Crystal  Symmetry  Case  Functional  Remark  Result
moncheite (PtTe2)  -  neutral tellurium antisite on the platinum site, 27-atom supercell, Te-rich conditions  PET-OMat-S (machine-learned potential)  doubtful: it includes the strain energy of another functional's geometry  defect formation enthalpy ΔHf 1.23 eV
(11-20) NiFe surface  P-6m2  4.9-Å-thick slab  PBEsol  -  surface formation energy 2.61 J/m²